Within HSE06, rhombohedral CsNaO$_8$BrCl (R3m) is found to have a calculated band gap E$_g$ of 5.70 eV.